Computed values

When a two-dimensional structure of S4 V1 W1 (+1.5% biaxial strain in its plane) is calculated with r2SCAN, the density of states within about 0.2 eV of the Fermi level is 0.434 states/eV per atom.
When Ge1 Ni2 Pt2 Si3 [Pm] (+1.6% biaxial strain in the (001) plane) is calculated with PBE+rVV10L, the density of states within about 0.2 eV of the Fermi level is 0.233 states/eV per atom.
We ran rSCAN on Al2 Mo1 W1 [C2/m] (+2% biaxial strain in the (001) plane) and found that its density of states within about 0.2 eV of the Fermi level is 0.480 states/eV per atom, its mean Fermi velocity is 6.488 10⁵ m/s, its energy relative to the unstrained cell is 13.88 meV/atom and its mean in-plane stress, positive in tension is 7.174 GPa.
When Hf2CN [R-3m] is calculated with PW91, the density of states within about 0.2 eV of the Fermi level is 0.223 states/eV per atom and the mean Fermi velocity is 9.024 10⁵ m/s.